DFT results

| Compound | Space group | Theory | Shear modulus [GPa] | Young's modulus [GPa] |
|---|---|---|---|---|
| Tc5Si3 | P6_3/mcm | r2SCAN | 132 | 342 |
| PoTe2 | P-3m1 | r2SCAN+rVV10 | 15 | 38 |